[RPBE] Ti diffusion along the Ir Σ5(001) twist GB (fcc) (remark: the same calculation in r2SCAN missed its lab check): Ti–V pair migration energy along [310] (Ir sites) = 1.36 eV, Ti–V pair migration energy along [-130] (Ir sites) = 1.38 eV, Em^[310] (Ti interstitial/interstitialcy) = 1.28 eV, Em^[-130] (Ti interstitial/interstitialcy) = 1.28 eV